According to Meep, on r2SCAN, ordered HgSe$_{0.5}$S$_{0.5}$ [P-4m2, tetragonal] has a wire-grid polarisation extinction ratio for 365 nm light of 14.4 dB and a TM transmittance of the wire-grid polarizer at 365 nm of 69 %.
At the PBEsol, from the optical spectrum level, Y$_{3}$MgAl [Cmcm, orthorhombic] (wavelength: 555, thickness: 200) shows a plasma frequency of the Drude term of 2.10 eV.